DFT results

crystal & symmetry & method & formation energy from the elements [eV/atom] \\
\hline
cubic AlRe3O12 & #206 & r²SCANh & -1.87 \\
Mg4Ta3Au5 & P4/mmm & r²SCAN & -0.41 \\
cubic Li4ScZn12Al12 & #217 & r²SCAN & -0.15 \\
tetragonal Be5GeAs2Se4 & #115 & r²SCAN+rVV10 & -0.69 \\